the aqueous equilibrium [CoCl3(H2O)3] ⇌ [CoCl3(OH)(H2O)2]⁻ + H⁺ by LC-ωPBE-D3(BJ)/SMD//B3LYP-D4 with no outer waters and a literature proton hydration energy (remark: the same calculation in ωB97M-V/SMD missed its lab check; the method's mean absolute error on like measurements is 4.1 log units; a closed shell was kept, though an open one is lower) → −log₁₀ Ka (T = 25 °C) 8.6
a-InGaZnO4, O atom (bonded to 2 In, 1 Ga and 1 Zn; 3.40 Å from the defect) at an O vacancy (charge +2; the missing O was bonded to 2 Ga and 1 Zn; nearest metals Ga at 2.3 Å, Zn at 2.6 Å, Ga at 3.0 Å, Ga at 3.4 Å and Zn at 3.4 Å) by HSE06 on r2SCAN geometries (remark: such values missed their lab check; a learned potential made the glass) → nuclear quadrupole coupling constant C_Q of ¹⁷O -3.64 MHz